Calculated properties

H/Si(110) (H-capped everywhere but the reacting site), loss peak (mostly the Ge-H stretch of GeH bonded to three Si) in the infrared difference spectrum (after less before, reacting groups only, field normal to the surface, 20 cm-1 line width) of the step Cl* + H* → HCl(g) (at two top atoms that face each other across a trough (Ge-Cl and Ge-H)), 1.3 nm² cell / r2SCAN+rVV10 (remark: not checked against measurements; the product may have lower forms) / magnitude of the negative IR difference peak per cell, as the intensity of one line of equal height: 8.8 km/mol
OH-terminated amorphous InGaZnO4 (6.9 OH nm⁻²), loss peak (mostly the bend of OH bonded to Ga and In; the higher in wavenumber of 2 such) in the infrared difference spectrum (after less before, reacting groups only, field normal to the surface, 20 cm-1 line width) of the step O-H* + O-WF5* → (O)2WF4* + HF (earlier: WF6 binds at O-H and loses F as HF), 1.2 nm² cell / r2SCAN+rVV10 (remark: not checked against measurements; one small patch, and a learned potential made the glass; the product may have lower forms) / magnitude of the negative IR difference peak per cell, as the intensity of one line of equal height: 4.8 km/mol
β-Si3N4(0001) with 6.0 NH2 and 6.0 NH per nm², loss peak (mostly the antisymmetric N-H stretch of weakly hydrogen-bonded NH2 bonded to Si) in the infrared difference spectrum (after less before, reacting groups only, field normal to the surface, 20 cm-1 line width) of the step N-H* + HfI4 → N-HfI3* + HI, 1.5 nm² cell / r2SCAN+rVV10 (remark: not checked against measurements; the product may have lower forms) / magnitude of the negative IR difference peak per cell, as the intensity of one line of equal height: 25 km/mol
OH-terminated amorphous SiO2 (4.1 OH nm⁻²), loss peak (mostly the bend of OH bonded to Hf and Si) in the infrared difference spectrum (after less before, reacting groups only, field normal to the surface, 20 cm-1 line width) of the step O-H* + O-HfBr3* → (O)2HfBr2* + HBr (earlier: HfBr4 binds at O-H and loses Br as HBr), 1.5 nm² cell / r2SCAN+rVV10 (remark: not checked against measurements; one small patch, and a learned potential made the glass; the product may have lower forms) / magnitude of the negative IR difference peak per cell, as the intensity of one line of equal height: 94 km/mol
bare Mo(110), loss peak (mostly the symmetric stretch of H bonded to Mo and Si) in the infrared difference spectrum (after less before, reacting groups only, field normal to the surface, 20 cm-1 line width) of the step SiH3* → SiH2* + H* (earlier: SiH4 dissociates at its bond to H), 1.1 nm² cell / r2SCAN+rVV10 (remark: not checked against measurements; the product may have lower forms) / magnitude of the negative IR difference peak per cell, as the intensity of one line of equal height: 20 km/mol
bare ruthenium (0001) substrate, loss peak (mostly the rock of CH3 bonded to C) in the infrared difference spectrum (after less before, reacting groups only, field normal to the surface, 20 cm-1 line width) of the step ZnEt* → Zn* + Et* (earlier: ZnEt2 dissociates at its bond to Et), 1.0 nm² cell / r2SCAN+rVV10 (remark: not checked against measurements; the product may have lower forms) / magnitude of the negative IR difference peak per cell, as the intensity of one line of equal height: 38 km/mol
bare rhodium (111) substrate, loss peak (mostly the symmetric C-H stretch of CH3 bonded to Al) in the infrared difference spectrum (after less before, reacting groups only, field normal to the surface, 20 cm-1 line width) of the step Cl* + AlMe2* → AlMe2Cl (earlier: AlMe2Cl monomer dissociates at its bond to Cl), 1.0 nm² cell / r2SCAN+rVV10 (remark: not checked against measurements; the product may have lower forms) / magnitude of the negative IR difference peak per cell, as the intensity of one line of equal height: 5.8 km/mol